Simulation summary

* 1T-tin diselenide, 2D form, N = 4 layers: HSE06@PBE electron affinity 5.15 eV; vs expt.: SnSe2 (P-3m1): electron affinity = 5.18 eV (n-type)
* Cd2HgSeTe2 (P3m1), (11-20) surface, 4.5 Å film: DFT-LDA electron affinity 3.82 eV
* InGaNSb (P3m1), (11-20) surface, 3.9 Å slab: r2SCAN meta-GGA electron affinity 3.39 eV
* Ga3Al2As3Sb2 (I-4m2), (100) surface, 4.2 Å slab: DFT-LDA electron affinity 4.06 eV
* WMoS4 (Pmmn), 2D form, 1 ML: DFT-LDA electron affinity 4.27 eV
* hafnium oxide, (100) slab, roughly 9 Å in thickness, outermost Hf sites occupied by Ti: DFT (PBEsol) electron affinity 4.35 eV
* phosphorus, 2D form: HSE06@PBE electron affinity 3.98 eV
* As2Sb2SeTe4S, 2D form: DFT (PBEsol) (remark: doubtful) electron affinity 4.90 eV
* LiPN2 (I-42d), (110) surface, 9.7 Å film: HSE06@PBE electron affinity 2.64 eV
* SnSi2CGe2 (Imm2), (100) surface, 3.8 Å slab: DFT (PBEsol) electron affinity 4.05 eV
* BaTlSiH (P3m1), (11-20) surface, 6.8 Å slab: HSE06@PBE electron affinity 3.42 eV
* MgZnTe2 (P3m1), (11-20) surface, 8.8 Å film: PBE+D3 electron affinity 3.12 eV